Calculated properties

compound  case  theory  remark  surface stress along the cell's 6.08 Å edge (positive if tensile) [N/m]  surface stress perpendicular to the cell's 6.08 Å edge (positive if tensile) [N/m]  magnitude of the shear surface stress along the cell's 6.08 Å edge [N/m]
a free-standing (-201) film of 6 cation layers cut from β (C2/m) Ga2O3  indexed on a 12.2 × 3.0 × 5.8 Å cell, 2×1 cell, with 4 HF taken up on each face per 45 Å² cell  r2SCAN+rVV10  not checked against measurements  1.70  0.93  0.03